1. F-43m ZnSe containing 3.4×10²⁰ cm⁻³ of Cl_Se defects (1.56% of Se sites), periodic array of neutral dopants, at the undoped r2SCAN lattice, no spin-orbit coupling: r²SCAN (remark: not checked against measurements) Fermi level above the conduction band edge (undoped host with as many electrons in rigid bands) 0.876 eV, density of states at the Fermi level (undoped host with as many electrons in rigid bands) 8.8e+20 per eV per cm³